DFT results

When the reaction Si-H* + Ru(tmm)(CO)3 → Si-Ru(CO)3(tmm·H)* (Ru(tmm)(CO)3 = tricarbonyl(trimethylenemethane)ruthenium) on NH2/H-terminated Si(100)-(2×1) (one of each per dimer, all NH2 on the same side of the dimer row) (1.18 nm² cell) is calculated with r²SCAN+rVV10 (remark: this method missed its lab check on barriers; from a constrained structure, not a true saddle), the activation barrier from the adsorbed state is 1.76 eV and the apparent activation energy relative to the separated reactants is 1.27 eV.

We ran r²SCAN+rVV10 on the reaction MoOCl4 → MoCl4* + O* on Ru(0001), with a full layer of H in fcc hollows (1.01 nm² cell) (remark: this method missed its lab check on barriers; crowded by its periodic images; the adsorbed molecule is an ion) and found that its activation barrier from the adsorbed state is 1.73 eV.

When the reaction Ru(C5H5)Et(CO)2* + H2 → RuH(C5H5)(CO)2* + C2H6 on amorphous Si3N4 with 4.3 NH2 and 4.3 NH per nm², carrying the product of RuCpEt(CO)2 → RuC9H10O2* (with new covalent bonds) (1.16 nm² cell) is calculated with optB88-vdW//r²SCAN+rVV10 (remark: not checked against measurements; a higher saddle may lie on the way; an approximate top, which may be no true saddle; its edge-sharing tetrahedra may be unusually reactive; one patch of a glass that a learned potential made; the adsorbed and transition states count from slightly different forms of the surface; the reference surface relaxed to a lower form; the slab has a lower form), the activation barrier from the adsorbed state is 1.84 eV.

When the reaction [C4H10N]* + Mo(CO)6 → [C4H10N]Mo(CO)5* + CO at a full inhibitor layer of butylamine (bound by BuNH2 → C4H10N* + ½ H2; 5.6 per nm²) on clean TiN(100) surface (1.78 nm² cell) is calculated with r²SCAN+rVV10 (remark: not checked against measurements; from a constrained structure, not a true saddle; its electronic state is in doubt), the activation barrier from the adsorbed state is 3.65 eV.

When the reaction Hf(MeCp)2Me2 → C14H19Hf* + H* (by C-H scission; Hf(MeCp)2Me2 = dimethylbis(methylcyclopentadienyl)hafnium) at a full inhibitor layer of acetic acid (bound by AcOH → C2H3O2* + ½ H2; 7.4 per nm²) on bare tungsten(110) (1.48 nm² cell) is calculated with rev-vdW-DF2//r²SCAN+rVV10 (remark: not checked against measurements; from a constrained structure, not a true saddle; its electronic state is in doubt; the inhibitors move aside, over an unknown barrier), the activation barrier from the adsorbed state is 5.09 eV.

We ran r²SCAN+rVV10 on the reaction Ru(acac)2(CO)2 → Ru(acac)(CO)2* + acac* (Ru(acac)2(CO)2 = bis(acetylacetonato)dicarbonylruthenium) on bare molybdenum(110) (1.54 nm² cell) (remark: this method missed its lab check on barriers; a higher saddle may lie on the way; a lower path may exist; a structure isn't fully relaxed; an unconfirmed saddle; the adsorbed molecule has a nearly broken bond; the saddle may be that of another motion) and found that its activation barrier from the adsorbed state is 0.06 eV.

We ran optB88-vdW//r²SCAN+rVV10 on the reaction C2H3O2* + H2 → AcOH + H* at a full inhibitor layer of acetic acid (bound by AcOH → C2H3O2* + H*; 3.2 per nm²) on pristine C54-TiSi2(001) (1.57 nm² cell) (remark: r2SCAN+rVV10 missed its lab check on layers' densities and losses; other bonds change too; the saddle covers only part of the step; the slab has a lower form) and found that its activation barrier from the adsorbed state is 0.96 eV, its apparent activation energy relative to the separated reactants is 0.83 eV and its largest barrier from a minimum on the path itself is 0.89 eV.

When the reaction AlH3(NMe3) → AlH3* + NMe3 (AlH3(NMe3) = trihydrido(trimethylamine)aluminium) on a-SiO2 (4.1 OH/nm²) (1.45 nm² cell) is calculated with HSE06-D3(BJ)//r²SCAN+rVV10 (remark: r2SCAN+rVV10 missed its lab check on barriers; one patch of a glass that a learned potential made; the saddle may be that of another motion; the slab has a lower form), the activation barrier from the adsorbed state is 0.91 eV and the apparent activation energy relative to the separated reactants is -0.38 eV.